DFT results

r²SCAN+rVV10 predicts that 5-atom Mo cluster on the Pt(111) surface (lowest heaped or upright form) (remark: the program warned about an electronic state) has a shortest Mo-Mo distance within the cluster of 2.38 Å, a shortest distance to a surface Pt atom of 2.54 Å, a net Bader charge on the cluster of 2.39 e, a net Hirshfeld spin moment on the cluster of 0.7 μB and an adhesion energy against the free cluster frozen in this shape (positive if bound) of 14.44 eV. r²SCAN+rVV10 predicts that the reaction B-O + H2O → B-OH + H-O of one molecule with one B-O bond in borosilicate glass with an atomic ratio B:Si = 4:15 (modeled as Si₃₀B₈O₇₂) (at one 1.37 Å bond picked for a low transition state, with the attacked B bonded to 3 O, and the leaving O to 1 B and 1 Si at an angle of 124° to the bond, with the molecule beside it, before it reacts) (remark: the glass is a bond-switching model) has a Bader charge of the attacked B of 2.46 e, a Bader charge of the leaving O of -1.63 e, a Bader charge of the molecule's O of -1.30 e and a Bader charge of the transferred H of 0.67 e.